Crystal, Symmetry, System, Method, Remark, Result
Mg2Ir5B2As, P4/mbm, "F substituting for B, 1 in 12", rev-vdW-DF2, doubtful: it includes the strain energy of another functional's geometry, substitution energy 1.4 eV
2H-NbSe2, P63/mmc, "Cr substituting for Nb, 1 in 8", MACE-MPA-0 (machine-learned potential), doubtful: it includes the strain energy of another functional's geometry, substitution energy 1.5 eV
CrOCl, Pmmn, "sheet, 2 layers", HSE06, -, ionization energy 7.6 eV
Sr2AgAl, P2_1/m, -, vdW-DF3-opt2, doubtful: it includes the strain energy of another functional's geometry, formation energy -0.2 eV/atom
Sn4PtS8Se2, Cm, "2D form, 2 layers", r²SCAN+D3(BJ)-ATM, doubtful: the reference from which the result counts may be unsound, ionization energy 6.4 eV
NpAl4, Imma, "(100) face, 8.8 Å film", PBEsol+D3(BJ), not the ground state, largest spin moment on one atom 3.709 μB
In3Ga4P4As3, R3m, "neutral In antisite on the As site (InAs) (next to 1 Ga and 3 In), 42-atom cell, from the pure elements", PBEsol, doubtful: it relaxed to a cell whose proportions differ from the given one's by over 8%, formation energy 2.0 eV
Ag3Cu5, P4mm, "Pd substituting for Ag (site 2 of 3), 1 in 12", r²SCAN, -, lattice constant a 2.795 Å; lattice constant c 13.91 Å; mean distance from the doped site to its 12 nearest neighbours 2.697 Å; change in volume per atom -0.565 %
ordered W0.75Mo0.25C, P-6m2, -, HISS, -, density of states within about 0.4 eV of the Fermi level 0.098 states/eV per atom
ScTiNi, P-62m, "(10-10) surface, 14.5 Å film", HSE06, -, density of states within about 0.2 eV of the Fermi level 0.615 states/eV per atom
Ir2MnTe6, C2/m, "(010) face, 4.0 Å film", PBEsol, -, net magnetic moment 0.3 μB/atom
RhPt3, I4/mmm, "(100) face, 3.9 Å film", MACE-MPA-0 (machine-learned potential), -, surface energy 2.0 J/m2